Simulation summary

According to DFT (PBEsol), MgCd5Te6 (Pm, no. 6) has a formation enthalpy of -0.45 eV/atom.